Calculated properties

gas-phase dissociative electron attachment e⁻ + BMe2(NMe2) → BMe2 + NMe2⁻ by CCSD(T)//ωB97X-D3(BJ) (remark: not checked against measurements) → thermochemical threshold energy at 0 K 4.82 eV
bare Ge(100), with buckled dimers (p(2×2)), recoil ejection of Ge from the surface, kick along the outward normal to the Ge atom, which has 4 Ge-Ge bonds to the surface and lies 1.62 Å below the highest atom, 1.28 nm² cell at 0 K, one trajectory after a recoil of 9.06 eV by r²SCAN molecular dynamics → magnetic moment within the Ge's atomic spheres (at 10.46 fs) 0.00 μB, magnetic moment within the Ge's atomic spheres (at 22.62 fs) 0.00 μB, magnetic moment within the Ge's atomic spheres (at 36.17 fs) 0.00 μB, magnetic moment within the Ge's atomic spheres (at 50.72 fs) 0.00 μB, magnetic moment within the Ge's atomic spheres (at 66.25 fs) 0.14 μB, magnetic moment within the Ge's atomic spheres (at 83.35 fs) 0.20 μB
polar Pca2_1 Hf$_{0.5}$Zr$_{0.5}$O$_{2}$(001) slab between the (110) faces of two tungsten electrodes shorted together, 8 cation planes thick, ordered alloy, bcc W strained to fit the film, single domain, polarization counted from cubic fluorite, with Si in place of all the outermost cations at its top interface, polarized away from the top interface by TASK on r²SCAN+rVV10 geometries (remark: not checked against measurements; an interface reacted) → shift of the top interface's electron barrier from the stoichiometric interface's 0.08 eV
monoclinic ZrO$_{2}$ [P2$_{1}$/c], Sb$_{\mathrm{Zr}}$, direction-averaged, defect charge +1, carrier-phonon scattering not included by r²SCAN + T-matrix and Boltzmann transport (remark: this method missed its lab check on dopants that give free carriers; the defect's scattering is probably a little low; the host's anharmonic force constants fit less well than usual) → lattice thermal conductivity at 300 K (1e17 defects/cm³) 10.8 W/(m K), lattice thermal conductivity at 300 K (1e18 defects/cm³) 10.7 W/(m K), lattice thermal conductivity at 300 K (1e19 defects/cm³) 10.5 W/(m K), lattice thermal conductivity at 300 K (1e20 defects/cm³) 8.88 W/(m K), lattice thermal conductivity at 300 K (1e21 defects/cm³) 5.00 W/(m K)